Calculated properties

formula  symmetry  case  functional  bulk modulus [GPa]
ZnAl₄As₄Te  R3m  lattice fixed to that of ZnAl₄As₄Se  PBEsol  81
MoIrNi  P21/m  -  r2SCAN  296
Pt5Cu  P-6m2  -  EAM (force field)  229
ordered Co₂Si₀.₅Ge₀.₅  Pmn2₁  -  SevenNet-0 (machine-learned potential)  177
Sr₂AsI  R3̄m  -  rev-vdW-DF2  29
HfMn2P2  I4/mmm  -  SevenNet-0 (machine-learned potential)  178
TiMoNiAl5  Pmm2  -  PET-OMat-S (machine-learned potential)  126
VRu₈  I4/mmm  -  GFN1-xTB (tight binding)  221